Task: estimate the PBEsol result for half-Heusler HfPdSn (ε_biax = +2.4% in the (111) plane, all other strains zero).
Answer: strain energy 21.88 meV atom⁻¹ and average in-plane stress (tensile positive) 6.843 GPa

Q: What does PET-OMat-S (machine-learned potential) give for Sn2SiGe5 in Cm?
A: The E_form is 0.05 eV per atom.

Q: What does HLE17 give for BeCd₂Se₃ in P3m1, #156?
A: The me* is 0.19 m_e.

Task: estimate the r2SCAN result for Rb₂BaPtO₄ in I4̄m2, #119 (fixed K₂BaPtO₄ cell).
Answer: mean nearest-neighbour distance 2.221 Å and avg. 1NN shell distance (Rb site) 2.746 Å

Task: estimate the r2SCAN result for Zr₄Ta₄Ag₃Au in I4mm, #107.
Answer: density 11.62 g cm⁻³, mean nearest-neighbour distance 2.868 Å, a-axis length 4.858 Å, unit-cell edge length c 19.49 Å, average distance between Ag and its 14 nearest neighbours 3.102 Å and average distance between Au and its 14 nearest neighbours 3.097 Å

Q: What does r2SCAN give for Sr6AsN in C2/m (-1% uniaxial strain along [100])?
A: The frequency of the lowest Γ-point optical mode (negative values denote imaginary frequencies) is 52.51 cm^-1.

Q: What does PBEsol+D3(BJ) give for Tl₃H₂Br in Immm, #71 (at 1.5 gigapascals)?
A: The near-Fermi-level density of states (DOS, window half-width ≈ 0.2 eV) is 0.230 states/eV per atom.

Task: estimate the LDA result for Zr₅Co in P4/mmm, #123 (+4.5% shear deformation between [100] and [001]).
Answer: near-Fermi-level density of states (DOS, window half-width ≈ 0.2 eV) 1.138 states/eV per atom

Q: What does PET-MAD-S 1.6 (machine-learned potential) give for LuInC₃N₆ in R3, #146?
A: The mean atomic volume is 14.4 Å³ per atom.

Q: What does HSE06 give for In₆P₃SbAs₂ in Cm, #8?
A: The computed bandgap energy is 0.44 eV.

Task: estimate the r2SCAN-L result for Hf₂AgIn in P4/mmm, #123.
Answer: E_form -0.03 eV per atom

Task: estimate the rVV10 result for InSeH in P1̄, #2 (fixed AuSeH cell).
Answer: near-Fermi-level density of states (DOS, window half-width ≈ 0.2 eV) 0.359 states/eV per atom

Task: estimate the optPBE-vdW result for Ba2LuPO6 in Fm-3m.
Answer: frequency of the lowest Γ-point optical mode (negative values denote imaginary frequencies) 135.2 cm^-1

Q: What does MS2 give for cobalt monoboride in P6₃/mmc, #194?
A: The near-Fermi-level density of states (DOS, window half-width ≈ 0.2 eV) is 0.199 states/eV per atom and the Fermi velocity averaged over the Fermi surface is 4.523 10⁵ m/s.

Task: estimate the PBEsol result for Mg₆La₄AgAu in Fmm2, #42.
Answer: mean atomic volume 25.7 Å³ per atom

Task: estimate the PET-MAD-S 1.6 (machine-learned potential) result for Au2ZnSnSe3S in Cm (remark: without LO-TO splitting).
Answer: maximum zone-center phonon frequency (no LO-TO splitting) 336 cm^-1